## HCOOH* → HCO* + OH* on Ir(111) precovered with 11.6 F atoms/nm², 1.03 nm² cell
optB88-vdW//rev-vdW-DF2 results
remark: not checked against measurements
surface reaction energy ΔE, each adsorbate in its own cell: 0.35 eV

## NH$_2$/NH-terminated amorphous Si$_3$N$_4$ (4.3 NH$_2$/nm², 4.3 NH/nm²), reaction [C2H3O2]* + HfCp(NMe2)3 → NMe2* + [C2H3O2]Hf(C5H5)(NMe2)2 (HfCp(NMe2)3 = (cyclopentadienyl)tris(dimethylamido)hafnium) at a full inhibitor layer of acetic acid (bound by AcOH + NH2* → C2H3O2* + NH3; 4.3 per nm²), 1.16 nm² cell
HSE06-D3(BJ)//r2SCAN+rVV10 results
remark: not checked against measurements; its edge-sharing tetrahedra may be unusually reactive; one patch of a glass that a learned potential made; the slab has a lower form
ΔE$_{rxn}$ (separated reactants → adsorbed products): -1.11 eV
reaction energy from the separated reactants to the separated products: -0.67 eV

## surface reaction COH_ads → OH_ads + C$_{ads}$ at the Al/Sc-terminated (111) surface of Al$_3$Sc
RPBE//rev-vdW-DF2 results
remark: not checked against measurements; an adsorbed atom has sunk below the surface
surface reaction energy ΔE, each adsorbate in its own cell: -1.99 eV

## amorphous Al2O3, reaction Al-O + H2O → Al-OH + H-O of one molecule with one Al-O bond, at one 1.78 Å bond picked as typical, with the attacked Al bonded to 5 O, and the leaving O to 3 Al at angles of 129° and 136° to the bond
r2SCAN+rVV10 results
remark: this method missed its lab check on reaction energies; a learned potential made the glass; other bonds change too; the search is unsure in glasses with a metal; the attacked bond doesn't fully break
net reaction energy E$_{rxn}$ (reference: molecule in vacuum and empty glass matrix, negative values favorable): 0.31 eV

## the reaction SiBrI* → SiBr* + I* on Si-terminated HfSi(210) (axes b < c < a)
r2SCAN+rVV10//rev-vdW-DF2 results
remark: not checked against measurements
surface reaction energy ΔE, each adsorbate in its own cell: -0.14 eV

## splitting of Al(CH$_3$)I$_2$* into co-products AlI$_2$* and CH$_3$* on the (111) face of copper
RPBE//rev-vdW-DF2 results
remark: this method puts whole depositions too far uphill
surface reaction energy ΔE, each adsorbate in its own cell: 0.95 eV

## bare Ru(0001) surface, reaction [C5H5N]* + Ru(PhEt)(Et-chd) → [C5H5N]Ru(PhEt)* + Et-chd (Ru(PhEt)(Et-chd) = (1-ethyl-1,4-cyclohexadiene)(ethylbenzene)ruthenium) at a full inhibitor layer of pyridine (bound by pyridine → pyridine*; 2.5 per nm²), 1.57 nm² cell
optB88-vdW//r2SCAN+rVV10 results
remark: not checked against measurements; a spectator ligand has slipped on or left its metal
reaction energy from the separated reactants to the separated products: -0.59 eV

## the reaction CHC* → C2* + H* on Si-terminated IrSi(011) (axes b < a < c)
r2SCAN+rVV10//rev-vdW-DF2 results
remark: not checked against measurements
surface reaction energy ΔE, each adsorbate in its own cell: 0.88 eV

## methylated a-SiO$_2$ representing SiOCH, with surface densities of 2.8 nm⁻² for Si-CH$_3$ and 1.4 nm⁻² for OH, reaction [C2H3O2]* + Ru(tmm)(CO)3 → [C2H3O2]Ru(tmm)(CO)2* + CO (Ru(tmm)(CO)3 = tricarbonyl(trimethylenemethane)ruthenium) at a full inhibitor layer of acetic acid (bound by AcOH + OH* → C2H3O2* + H2O; 0.7 per nm²), 1.45 nm² cell
optB88-vdW//r2SCAN+rVV10 results
remark: not checked against measurements; one patch of a glass that a learned potential made; the slab may have a lower form
ΔE$_{rxn}$ (separated reactants → adsorbed products): 0.92 eV
reaction energy from the separated reactants to the separated products: 1.15 eV

## amorphous hydrogenated silicon-rich nitride (SiN:H) with 13 atomic percent hydrogen (simulation cell Si$_{52}$N$_{56}$H$_{16}$), reaction Si-N + H2 → Si-H + H-N of one molecule with one Si-N bond, at one 1.79 Å bond picked for a low product, with the attacked Si bonded to 3 N and 1 Si, and the leaving N to 3 Si at angles of 111° and 128° to the bond
r2SCAN+rVV10 results
remark: this method missed its lab check on reaction energies; the glass is a bond-switching model
net reaction energy E$_{rxn}$ (reference: molecule in vacuum and empty glass matrix, negative values favorable): -0.72 eV

## the reaction cyclo[CH(O)CHCHCHCH]* → (Cp)* + O* on Co(0001)
r2SCAN+rVV10//rev-vdW-DF2 results
remark: not checked against measurements
surface reaction energy ΔE, each adsorbate in its own cell: -0.75 eV

## reaction ring-C6* → chain-C6* on Ru/Si-terminated CsCl-type RuSi(110), chain-C6: a chain of bare carbon atoms, ring-C6: a ring of bare carbon atoms
r2SCAN+rVV10//rev-vdW-DF2 results
remark: not checked against measurements; the surface itself rearranges
surface reaction energy ΔE, each adsorbate in its own cell: 0.19 eV